{"compound": "AlSc", "space_group": "No. 221", "system": "V_Sc–S complex, S next to 7 Sc and 3 Al, one Al atom moved from its own site to a site of Sc", "method": "RPBE on rescaled r2SCAN geometries", "remark": "not checked against measurements", "binding energy Eb between the vacancy and the S interstitial (zero-point vibrations omitted, positive if binding is favourable) [eV]": 0.51, "trapping energy of interstitial sulfur at the vacancy (positive if trapping is favourable, including r2SCAN zero-point energy) [eV]": 0.54}
{"compound": "bare (10-10)-oriented GaN surface", "system": "ordered monolayer of the sulfonic acid C12H26O3S (R-SO3H → RSO3* + H*, R = dodecyl, H* on a surface anion), 4.06 molecules per nm², 2 per cell", "method": "optB88-vdW on rev-vdW-DF2 geometries", "remark": "this kind of calculation missed its lab check; such changes were mostly too negative", "work function change upon coating (vacuum level shift, no band bending) [eV]": -0.09}
{"compound": "the reactant complex of the gas-phase protolysis MoH3Cl + H2 → MoH4 + HCl", "system": "triplet", "method": "PW6B95-D3(BJ)//ωB97X-D3(BJ)", "remark": "not checked against measurements", "298 K enthalpy referenced to the isolated reactants [kJ mol⁻¹]": -41.8}
{"compound": "α-quartz SiO2", "space_group": "P3221", "system": "Hf on Si's site next to interstitial F, in its lowest form at each charge", "method": "HSE06 hybrid DFT", "remark": "not checked against measurements", "formation energy change ΔE_form at the VBM for defect charge -1 and a -1.5% hydrostatic change in cell volume [meV]": 148, "change in defect formation energy at -2% biaxial strain in the (001) plane for charge state -1, with the Fermi level at the VBM [meV]": 470, "formation enthalpy change of the defect in charge state -1 with uniaxial loading along [100] to -1% strain, preferred orientation, Fermi energy at the valence-band edge [meV]": 72}
{"compound": "tetragonal SrTiO3", "space_group": "I4/mcm", "system": "vacancy of Ti, net spin 0 μB at charge -2 and 1 μB at charge -3, in a metastable form at charge -2", "method": "DD-r2SCAN", "remark": "one charge is never the lowest (negative U); depends on the cell's size; may include a distortion of the host itself", "transition level ε(-3/-2) measured from the VBM [eV]": 1.49, "transition level ε(-3/-2) measured down from the CBM [eV]": 2.26}
{"compound": "bare Cu(111)", "system": "surface Cu atom (bonded to 9 Cu, and to Al of the adsorbate; level with the adsorbate-free surface's top heavy atom) beside intact adsorbed AlH3(NEtMe2), coverage 1.14 per nm²", "method": "r2SCAN ΔSCF on r2SCAN+rVV10 geometries", "remark": "its lab check passed, but had no case like this; at best metastable, as a reacted form is lower", "Cu 2p3/2 BE (vs. EF, one-point calibration to experiment) [eV]": 932.71, "ΔEB(Cu 2p3/2) relative to the substrate line [eV]": -0.10, "initial-state component of the Cu 2p3/2 binding energy shift with respect to the substrate line [eV]": -0.21, "final-state contribution to the Cu 2p3/2 core-level shift relative to the substrate peak [eV]": 0.11}
{"compound": "amorphous InZnO_x (In/Zn = 1/2)", "system": "Zn atom (bonded to 5 O; 3.87 Å from the defect) at an O vacancy holding one H (charge +1; as H on metal; the missing O was bonded to 4 Zn; nearest metals Zn at 1.8 Å, Zn at 1.8 Å, Zn at 2.0 Å, Zn at 2.4 Å and Zn at 3.1 Å)", "method": "HSE06 on r2SCAN geometries", "remark": "such values missed their lab check; a learned potential made the glass", "QCC C_Q for Zn-67 [MHz]": -12.2}
{"compound": "amorphous InGaZnO4 (cooled at 3 K/ps)", "system": "O atom (neighbours Ga at 1.93 Å (which has 4 O), Zn at 1.93 Å (4 O), In at 2.10 Å (5 O), Zn at 2.34 Å (5 O); H at 2.04 Å; 1.78 Å from the defect) at an O vacancy with one H 3.7 Å away (charge -1; as H on metal; the missing O was bonded to 1 In, 1 Ga and 2 Zn; the metals nearest to the vacant site are Ga at 1.2 Å, Ga at 1.7 Å, Ga at 2.8 Å, Zn at 3.0 Å and In at 3.3 Å)", "method": "LAK on r2SCAN geometries", "remark": "such values missed their lab check; a learned potential made the glass; it may ionize in a larger cell; metals trap two of the electrons, and in HSE06 such forms are almost never as stable as charge +1", "¹⁷O C_Q [MHz]": 3.78, "EFG asymmetry parameter η": 0.65}
{"compound": "α-Al2O3", "space_group": "R-3c", "system": "Hf on Al's site next to Zr on Al's site, charge -1, spin 1/2, about C1 symmetry, nucleus: Al with 6 O at 1.82 to 1.99 Å, 3.23 Å from the atom with the most spin", "method": "DD-PBE0 on HSE06 geometries", "²⁷Al quadrupolar coupling constant [MHz]": -4.49, "atomic spin population (Voronoi partitioning) [electrons]": 0.006}
{"compound": "H-terminated Ge(111) with one H per top-layer Ge atom", "system": "etch step (*Ge)2GeI2 → the surface without it + GeI2(g) (GeI2 leaving; once the site has reacted with 1 HI), 1.25 nm² cell", "method": "rev-vdW-DF2//r2SCAN+rVV10", "remark": "r2SCAN+rVV10 missed its lab check on desorption", "E_rxn to the isolated products [eV]": 1.46}
{"compound": "wurtzite Zn0.67Mg0.33O with Sr on 4.17% of the cation sites", "system": "stress-free, one quasi-random Zn30Mg16Sr2O48 cell, uniform polarization reversal through the layered hexagonal structure", "method": "GGA-PBEsol", "remark": "the same calculation in r2SCAN+rVV10 missed its lab check; real films switch at far lower fields", "Ec (intrinsic, max. path slope, forward) [MV/cm]": 12.0, "theoretical intrinsic coercivity from the steepest slope of the polarization-reversal path, backward [MV/cm]": 12.7}
{"compound": "amorphous indium gallium zinc oxide with an atomic ratio of In:Ga:Zn = 4:1:1", "system": "In atom (bonded to 6 O; 3.72 Å from the defect) at interstitial H (charge -1; as H on metal; nearest metals Zn at 1.6 Å, In at 1.9 Å, Ga at 2.8 Å, In at 2.9 Å and Ga at 3.0 Å)", "method": "HSE06 on r2SCAN geometries", "remark": "such values missed their lab check, which had only other elements; a learned potential made the glass; usually not the lowest form at this charge; includes a lasting rearrangement of the glass", "¹¹⁵In nuclear quadrupole coupling constant (C_Q) [MHz]": 121}